With PBEsol, we obtain for Ba2ScTaO6 (Pmm2) a lattice constant a of 4.084 Å, a lattice constant b of 8.275 Å and a lattice constant c of 4.090 Å.
With PBE, we obtain for a (11-20) film of Bi (about 9 Å thick) a work function of 4.07 eV.
With LDA, we obtain for the (010) face of Nb2Se3 (P2_1/m) (3.4 Å thick) a density of states within about 0.2 eV of the Fermi level of 1.091 states/eV per atom.
Calculations on Bi3Ga4Sb (I4mm) with optB86b-vdW yield a density of states within about 0.4 eV of the Fermi level of 0.348 states/eV per atom.
Calculations on tin substituting for arsenic (Sn_As) (site 4 of 4) in Al3As4In (R3m) (with 25% tin) with HSE06 (remark: doubtful) yield a net spin moment of the cell of 0.000 μB and a largest spin moment on one atom of 0.000 μB.
Calculations on the (100) face of AuCsO (Cmcm) (11.6 Å thick) with PBEsol yield an ionization energy of 2.88 eV.
With rVV10, we obtain for Al5As3GaI3 (Cm) a volume of 29.2 Å³/atom.
Calculations on the (010) face of AlAsNi2 (Pmc2_1) (5.6 Å thick) with PBEsol yield a mean distance to the nearest neighbour of 2.315 Å, a distance between the film's outermost nuclei of 4.649 Å and a shortest distance between two atoms of 2.236 Å.
With LDA, we obtain for B1 CHf a density of states within about 0.4 eV of the Fermi level of 0.150 states/eV per atom.
Calculations on the (100) surface of beta-Ga2O3 (C2/m) (17.9 Å film) with HSE06@PBE yield a calculated smallest direct gap of 3.963 eV. As measured, bulk Ga2O3 (β, C2/m) has a smallest direct gap of 4.9 eV (ARPES).
Calculations on the (11-20) face of As2GaIn4Sb3 (R3m) (9.0 Å thick) with PET-OMat-S (machine-learned potential) yield a surface energy of 0.32 J/m2.
With PBE, we obtain for HgN2Ti (P3m1) a calculated band gap of 1.11 eV.
With PET-OMAD-S+D3(BJ) (machine-learned potential), we obtain for SSb8Se5Te6 (P1) a volume of 27.0 Å³/atom.
With r2SCAN, we obtain for a neutral missing molybdenum atom (v_Mo) in α-B2Mo (24-site supercell, μ_B at the B-rich limit) a formation energy of -0.90 eV.
With MACE-MPA-0 (machine-learned potential), we obtain for a neutral aluminum-on-indium antisite (Al_In) in AlIn2N4Sc (C2/m) (32-atom host supercell, chemical potentials taken from the elemental phases) a formation energy of -2.70 eV.
Calculations on a neutral missing sulfur atom (v_S) in 1T-LiS2Ti (P-3m1) (36-atom host supercell, chemical potentials taken from the elemental phases) with RPBE (remark: doubtful: it includes the strain energy of another functional's geometry) yield a formation energy of 3.25 eV.
Calculations on Mg5Zn2O7 (C2/m) with HSE06@PBE yield a calculated band gap of 4.64 eV.
Calculations on the (11-20) face of C2HfTa (R-3m) (8.0 Å thick) with r2SCAN yield a calculated band gap of 0.00 eV.
Calculations on a nanosheet of GaInSe2 (R3m) (2L) with PBE+D3(BJ) yield a cleavage energy of 0.32 J/m2.
With PBEsol, we obtain for a neutral nickel-on-iron antisite (Ni_Fe) in FeNi2Pd (P4/mmm) (32-atom host supercell) a density of states within about 0.4 eV of the Fermi level of 0.926 states/eV per atom, a spin polarisation near the Fermi level of -59.75 %, a net spin moment of the cell of 35.16 μB and a largest spin moment on one atom of 3.051 μB.
Calculations on La2NbO8Ta (P2) with TPSS yield a hole mass (harmonic mean over directions) of 1.899 m_e.
With HSE06, we obtain for Cl substituting for O (site 3 of 5) in TiO2 (C2) (1 in 16) a calculated widest gap near the Fermi level of 3.758 eV, a calculated gap between filled and empty levels of 1.063 eV, a net spin moment of the cell of 1 μB and a largest spin moment on one atom of 0.491 μB. In experiments on TiO2 (TiO2(B)), the band gap is 3.0 eV (n-type).
Calculations on AgCuIn4 (I422) with MACE-MPA-0 (machine-learned potential) yield a shear modulus (Hill average) of 11.93 GPa, a Young's modulus (Hill average) of 33.33 GPa, an elastic constant C11 of 73.26 GPa, an elastic constant C12 of 46.89 GPa, an elastic constant C13 of 41.85 GPa and an elastic constant C33 of 75.36 GPa.
With LDA, we obtain for the (11-20) face of MgSSeZn (P3m1) (16.1 Å thick) a calculated band gap of 1.96 eV.